B_Al-Y_Al in wurtzite aluminium nitride in P63mc (charge +1, spin 1/2, about Cs symmetry, nucleus: N with 1 B at 1.46 Å, 2 Al at 1.91 to 1.92 Å and 1 Y at 2.22 Å, 3.31 Å from the atom with the most spin) was studied in hybrid DFT (HSE06), where its principal ¹⁴N hyperfine value (smallest in size) equals -0.20 MHz, its principal ¹⁴N hyperfine value (middle in size) equals -0.23 MHz, its principal ¹⁴N hyperfine value (largest in size) equals 3.25 MHz and its core-polarization part of the isotropic ¹⁴N hyperfine coupling equals -1.05 MHz.

Within LC-ωPBE-D3(BJ)/SMD//B3LYP-D4, the aqueous cleavage of the Si-H bond of Si(SiH3)(OH)2-H (a cluster model of silicon) by water (helped by NH3) (3 further explicit waters, etchant at 1 mol/L, an alternative to the lowest path found, associative path) (remark: this method missed its lab check) is found to have a Gibbs energy barrier at 25 °C (largest rise from the reactants or any minimum reached first) of 71.3 kJ/mol.

the reaction HCOOH* → HCOO* + H* on Mo(321) precovered with 1.2 C6H6 per nm² (1.67 nm² cell) was studied in harmonic transition-state theory on RPBE//rev-vdW-DF2 (remark: any barrier to entering the layer is left out), where its log10 of the reaction probability per collision from the gas (300 °C, if the layer doesn't block it) equals -2.2.

Within DFT (r2SCAN), cleavage along the (0001) plane of yttrium in P63/mmc (cut across the 2.85 Å interlayer gap) (remark: a lower, probably false magnetic state was set aside) is found to have a traction (at a rigid opening of 1.15 Å) of 8.34 GPa, a traction (at a rigid opening of 1.4 Å) of 8.07 GPa, a traction (at a rigid opening of 1.9 Å) of 6.72 GPa, a traction (at a rigid opening of 2.6 Å) of 4.58 GPa and a traction (at a rigid opening of 3.6 Å) of 2.14 GPa.

Within HISS, N on O's site next to a vacancy of In in bixbyite In2O3 in Ia-3 (on the In site with 6 O neighbours at a mean 2.19 Å, net spin 1 μB at charge +1 and 2 μB at charge 0, in a metastable form at charge +1) (remark: one charge is never the lowest (negative U); such values missed their lab check) is found to have a vertical photoionization energy (electron release from charge 0) of 2.96 eV.

Within r2SCAN+rVV10, a C atom (bonded to 3 H and N; one of 6 alike) of intact adsorbed ZrCp(NMe2)3 on dehydrated a-SiO2 surface carrying free OH groups (1.4 per nm²) alongside strained, exposed Si atoms (adsorbate coverage of 0.69 per nm²) (remark: one small patch, and a learned potential made the glass; the surface is metastable, as it has a lower form; partly dissociated, with a bond stretched by over 18%; at best metastable, as a reacted form is lower) is found to have a bond length C-H of 1.09 Å, a bond length C-N of 1.48 Å and a height above the adsorbate-free surface's top heavy atom of 0.9 Å.

An In atom (neighbours O at 2.11, 2.20, 2.21, 2.25 and 2.40 Å; H at 1.85 Å; nearest metal Ga at 3.16 Å; 1.85 Å from the defect) at interstitial H (charge -1; as H on metal; nearest metals In at 1.8 Å, In at 1.9 Å, In at 2.7 Å, In at 3.0 Å and Zn at 3.2 Å) in amorphous phase of In-Ga-Zn-O with 3:2:1 cation stoichiometry was studied in HSE06 on r2SCAN geometries (remark: such values missed their lab check, which had only other elements; a learned potential made the glass; usually not the lowest form at this charge), where its quadrupole coupling C_Q of ¹¹⁵In equals -258 MHz and its field-gradient asymmetry η equals 0.68.

Fe on La's site in hexagonal La2O3 in P-3m1 (charge +1, spin 3, about Cs symmetry, nucleus: Fe with 4 O at 1.90 to 1.92 Å, part of the defect and with the most spin) was studied in PBEsol on HSE06 geometries (remark: not a gapped ground state in this method), where its net spin on the atom (in its Voronoi cell) equals 3.908 electrons.

Cl loss from adsorbed IrCl(CO)3 to give Ir(CO)3* and Cl* on the Al/Ir termination of IrAl(110) after preadsorption of 7.8 H atoms nm⁻² (lateral cell area: 1.02 nm²) was studied in rev-vdW-DF2 (remark: this method missed its lab check on clean surfaces' barriers; a bond is so stretched that an adsorbate may be little more than its pieces; an adsorbed state may be short-lived), where its activation barrier from the adsorbed reactant equals 0.26 eV.

Within DFT (r2SCAN), In-doped Rh Σ5 (210)[001] symmetric tilt grain boundary (fcc) (lowest-energy site, one solute atom per 0.81 nm²) is found to have a shortest In-Rh distance from the solute of 2.83 Å, a Bader charge of the In solute of 0.77 e and a Voronoi volume of the In solute of 17.0 Å³.

Within RPBE, an isolated Mo adatom on 2 ML of pseudomorphic Zn on Cu(100) (remark: not checked against measurements; a lower site may have been missed; the adatom is metastable, as it's lower once it enters or rearranges the surface; it may sink or react before it hops; the adatom is partly embedded, or the surface buckles under it; probably depends on the cell's size; functionals disagree on its spin; the added element's arrangement is assumed) is found to have a hopping diffusion barrier in the easiest direction of 0.345 eV, a hopping diffusion barrier in the second easiest direction of 0.345 eV and a barrier for exchange with a surface atom of 0.009 eV.

A random distribution of In on the W sublattice of wolfram in Im-3m (concentration of 12.0 per 100 host sites) was studied in DFT-PBEsol, where its density equals 18.2 g/cm³ and its volume change from the perfect crystal with as many sites (uncertain by 0.5 points or more) equals 3.1 %.

ZnEt2 adsorbed on bare diamond(100), with symmetric dimers (2×1) (coverage 0.99 per nm², intact) was studied in RPBE-D3//r2SCAN+rVV10 (remark: the same calculation in r2SCAN+rVV10 missed its lab check; at best metastable, as a reacted form is lower in r2SCAN+rVV10), where its adsorption energy (negative if bound) equals -0.90 eV.

An O atom (neighbours Ga at 1.82 Å (which has 4 O), Ga at 1.90 Å (3 O), Zn at 1.98 Å (4 O); 2.97 Å from the defect) at an O vacancy with one H 2.1 Å away (charge -1; as H on metal; the missing O was bonded to 3 Ga; the metals nearest to the vacant site are Ga at 1.5 Å, Ga at 1.6 Å, Ga at 2.1 Å, Ga at 3.2 Å and Zn at 3.3 Å) in non-crystalline Ga-Zn oxide of metal composition Ga:Zn = 5:1 was studied in r2SCAN ΔSCF (remark: not checked against measurements; a learned potential made the glass; metals trap two of the electrons; without the cell's charged background, about 0.2 eV higher per unit of positive charge), where its core-level O 1s binding-energy shift (relative to its element's mean in the defect-free film) equals -0.42 eV.

tetragonal (P42/nmc) ZrO2 with La on 6.25% of the cation sites and V on 6.25% of the cation sites (stress-free, one quasi-random Zr28La2V2O64 cell) was studied in DFT-PBEsol (remark: the same calculation in r2SCAN+rVV10 missed its lab check), where its energy relative to the monoclinic phase equals -10.5 meV per formula unit.

the reaction Ti(CH3)2Cp2* → Ti(CH3)2(Cp)* + (Cp)* on Si-terminated C49-TiSi2(021) (axes a < c < b) was studied in harmonic transition-state theory on RPBE//rev-vdW-DF2 (remark: the path may rise further; the barrier may be far too high, as the path may not begin at the reactant's lowest pose; only an estimate, as no saddle converged), where its log10 of the forward rate constant in s⁻¹ (200 °C) equals -2.1, its log10 of the forward rate constant in s⁻¹ (300 °C) equals 0.7, its log10 of the forward rate constant in s⁻¹ (400 °C) equals 2.7, its log10 of the backward rate constant in s⁻¹ (300 °C, per site at unit coverages) equals 3.8 and its log10 of the reaction probability per collision from the gas (300 °C) equals -18.1.

An added F atom (bonded to 1 Si at 1.65 Å; 0.6 Å into the Si from the interface) at an N vacancy with added 2 F (charge +1; 0.2 Å into the Si from the interface) in a stack of Si3N4 on (001) silicon was studied in HSE06 ΔSCF (remark: atoms' shifts narrowly missed their lab check; one small model of the interface), where its core-level F 1s binding energy (from the valence band maximum of Si, calibrated to one measured line) equals 685.65 eV.

Within RPBE on r2SCAN+rVV10 geometries, a short-circuited W(110)/ZrO2(001)/W(110) capacitor with a polar Pca2_1 film (8 cation planes thick, bcc W strained to fit the film, abrupt single-domain model, polarization counted from cubic fluorite, with 1/2 F added for each outermost cation at its top interface, polarized away from the top interface) (remark: not checked against measurements) is found to have an out-of-plane electric field in the film (negative if it opposes the polarization) of 3.2 MV/cm.

the reactant complex of the gas-phase protolysis Pt(CH3)2(cod) + HBr → Pt(CH3)(cod)Br + CH4 (singlet; cod: 1,5-cyclooctadiene) was studied in ωB97M-V//ωB97X-D3(BJ) (remark: not checked against measurements), where its enthalpy at 298 K relative to the separated reactants equals -28.7 kJ/mol.

Within hybrid DFT (HSE06), P_Si–H complex near the SiO2/Si(001) interface (model 3) (d_int = 7.7 Å (in Si, from interface #1)) (remark: one site in one model; the passivant doesn't stay bonded at the defect; its depth differs with its charge; not checked against measurements) is found to have a binding energy (positive if bound) relative to interstitial H 8.3 Å into the Si (Fermi level at the VBM of Si) of -0.30 eV.

The band of the symmetric Mo-Cl stretch of Cl bonded to Mo (one mode per cell) at the reacting site after the step MoO2Cl2 → MoOCl2* + O* on bare Pt(111) surface (A_cell = 1.1 nm²) was studied in DFT-PBEsol (remark: such values missed their lab check in r2SCAN+rVV10; the product may have lower forms), where its harmonic wavenumber equals 361 cm-1.

An O atom (bonded to 2 In and 1 Ga; 3.47 Å from the defect) at interstitial H (charge +1; as a hydroxyl; nearest metals In at 2.3 Å, In at 2.6 Å, In at 2.7 Å, In at 2.9 Å and In at 3.3 Å) in amorphous phase of In-Ga-Zn-O with 3:1:1 cation stoichiometry was studied in DFT (r2SCAN) (remark: not checked against measurements; a learned potential made the glass; includes a lasting rearrangement of the glass; without the cell's charged background, about 0.2 eV higher per unit of positive charge; with the core hole its sign may differ), where its initial-state O 1s binding-energy shift (relative to its element's mean in the defect-free film) equals -0.18 eV and its initial-state O 1s binding-energy shift (relative to the same atom without the defect) equals -0.40 eV.

Within DFT (r2SCAN), a Si vacancy with added 4 H near the interface of pseudomorphic Si0.75Ge0.25 on Si(001) (d_int = 3.4 Å (in Si, from interface #1)) (remark: one site in one model; shallow levels aren't counted) is found to have a stable charge across the gap of Si0.75Ge0.25 of 0.00 e.

the reaction AlH3(N(CH3)3)* → AlH2(N(CH3)3)* + H* on Al/Sc-terminated Al3Sc(111) precovered with 2.5 Me-amd per nm² (2.03 nm² cell, Me-amd: N,N'-dimethylacetamidinate) was studied in harmonic transition-state theory on optB88-vdW//rev-vdW-DF2 (remark: the same calculation in rev-vdW-DF2 missed its lab check on clean surfaces' barriers; the layer rearranges into a higher form than its reference, and a lower one may exist; may be too fast, as any rise to the separated fragments isn't counted), where its log10 of the reaction probability per collision from the gas (300 °C, if the layer doesn't block it) equals 0.0.

The reaction Nb-O + CH3OH → Nb-OCH3 + H-O of one molecule with one Nb-O bond in amorphous Nb2O5 (at one 2.05 Å bond picked for a low transition state, with the attacked Nb bonded to 6 O, and the leaving O to 2 Nb at an angle of 135° to the bond) was studied in rev-vdW-DF2 on r2SCAN+rVV10 geometries (remark: barely checked against measurements; a learned potential made the glass; probably about 0.2 eV too low, to judge by coupled cluster on molecules; the search is unsure in glasses with a metal; the attacked bond doesn't fully break), where its transition-state energy (relative to the free gas and the empty glass) equals 0.36 eV and its activation barrier (from the molecule's lowest state beside the bond) equals 1.04 eV.

Within ωB97M-V//r2SCAN+rVV10, the reaction OH* + AcOH → OAc* + H2O (surface group's replacement) on hydroxylated rutile SnO2(110) with 4.7 terminal OH and 4.7 bridging OH per nm² (lateral cell area of 1.29 nm²) (remark: not checked against measurements; sensitive to the slab's thickness) is found to have an activation barrier (from the adsorbed state) of 1.06 eV, a transition-state energy (relative to the separated reactants) of 0.35 eV and a reverse barrier (from the adsorbed products) of 0.79 eV.

The point defect Ge_Si in α-trisilicon tetranitride (6c Wyckoff site, 4 N neighbors, mean distance 1.74 Å) was studied in hybrid DFT (HSE06) (remark: a charge may not be stable; the carriers may be the host's own; the host's gap may be too narrow), where its transition level above valence band (-2/-4) equals 5.93 eV and its transition level below conduction band (-2/-4) equals 0.20 eV.

Within HISS, a V_N–H complex near the SiO2/polar GaN interface (N-face GaN(000-1)/SiO2, interface no. 2, 5.9 Å on the GaN side) (remark: one site in one model; not checked against measurements) is found to have a binding energy (positive if bound) relative to a free H atom (charge +1 before and after) of 1.24 eV, a binding energy (positive if bound) relative to a free H atom (charge 0 before and after) of 2.40 eV and a binding energy (positive if bound) relative to a free H atom (Fermi level at the CBM of GaN) of 1.94 eV.

Within LC-ωPBE-D3(BJ)/SMD//B3LYP-D4, the aqueous cleavage of the B-O bond of B(OH)2-OSi(OH)3 (a cluster model of borosilicate glass) by water (helped by HF) (3 further explicit waters, etchant at 1 mol/L, associative path) (remark: this method missed its lab check) is found to have a Gibbs energy of the intermediate relative to the separated reactants (adduct, 25 °C) of 37.1 kJ/mol.

Within r2SCAN on HSE06 geometries, Se_Si-Te_Si in diamond cubic elemental silicon (charge +1, spin 1/2, about C3v symmetry, nucleus: Te with 3 Si at 2.57 Å, part of the defect, 4.08 Å from the atom with the most spin) (remark: probably depends on the cell's size; sensitive to the k-mesh) is found to have a net spin on the atom (in its Voronoi cell) of 0.010 electrons.

Within ωB97M-V/SMD//B3LYP-D4, the aqueous oxidation of the Si-Si bond of SiF3-SiH2PH2 (a cluster model of phosphorus-doped silicon) by HO2⁻ (microsolvated by 3 additional H2O, c(etchant) = 1 mol/L, oxidation in multiple steps) (remark: this method missed its lab check; no saddle was found, so a constrained structure stands in for it) is found to have a Gibbs energy of the first transition state relative to the separated reactants (Si-O forms, 25 °C) of 17.9 kJ/mol.

Pd on Ti's site in rutile TiO2 in P42/mnm (charge +1, spin 1/2, about C1 symmetry, nucleus: Ti with 6 O at 1.82 to 2.19 Å, 2.19 Å from the atom with the most spin) was studied in PBEsol on HSE06 geometries (remark: a lower, rearranged state exists), where its net spin on the atom (in its Voronoi cell) equals -0.013 electrons.